First-principles data

We ran PBEsol on HSE06 geometries on antimony incorporated on the aluminum sublattice in α-alumina (R-3c, rhombohedral) (charge -1, spin 1/2, about C3 symmetry, nucleus: Al with 6 O at 1.85 to 2.00 Å, 4.63 Å from the atom with the most spin, mean of 3 alike) and found that its quadrupole coupling eQVzz/h of ²⁷Al is 2.54 MHz and its net spin on the atom (in its Voronoi cell) is 0.003 electrons.
We ran PBEsol on HSE06 geometries on the aluminum vacancy in 2H-aluminum nitride (charge -2, spin 1/2, about Cs symmetry, nucleus: Al with 4 N at 1.87 to 1.90 Å, 1.87 Å from the atom with the most spin, mean of 2 alike) and found that its quadrupole coupling eQVzz/h of ²⁷Al is 3.76 MHz and its net spin on the atom (in its Voronoi cell) is 0.002 electrons.